Calculated properties

At the optB88-vdW level, AuIn2 in P4/mmm (remark: doubtful: it includes the strain energy of another functional's geometry) shows a formation energy of -0.1 eV per atom. When AuIn2 (Fm-3m) is measured, the formation enthalpy is -18 kcal/mol (298.15 K).
According to r2SCAN meta-GGA, Ga4AlSb2As3 in R3m has a formation energy of -0.3 eV per atom.
According to BEEF-vdW, W2IrCo in P4/mmm has a formation energy of -0.1 eV per atom.
At the DFT (PBEsol) level, Gd3RbNa2S6 in C2/m shows a formation energy of -1.9 eV per atom.